First-principles data

formula	case	functional	remark	zero-point energy EZP [eV]
gaseous Mo(CO)4(py)	name: tetracarbonyl(pyridine)molybdenum	ωB97X-D3(BJ)	-	3.407
gaseous Se(NEtMe)2	name: bis(ethylmethylamido)selenium	ωB97X-D3(BJ)	-	6.074
gaseous MoCl5(hmds)⁺	doublet, rearranged, cation of: (bis(trimethylsilyl)amido)pentachloromolybdenum	ωB97X-D3(BJ)	the ion is at best metastable	6.510
gaseous Fe(CO)3(PF3)⁻	doublet, anion of: tricarbonyl(trifluorophosphine)iron	ωB97X-D3(BJ)	-	0.957
gaseous Ir(iPr-amd)(C2H4)⁻	doublet, anion of: (N,N'-diisopropylacetamidinato)(ethylene)iridium	ωB97X-D3(BJ)	-	8.062
gaseous ZrH(vinyl)3⁻	doublet, rearranged, anion of: hydridotrivinylzirconium	ωB97X-D3(BJ)	-	3.412
gaseous YCp2(SH)⁺	doublet, cation of: bis(cyclopentadienyl)(sulfanyl)yttrium	ωB97X-D3(BJ)	-	4.839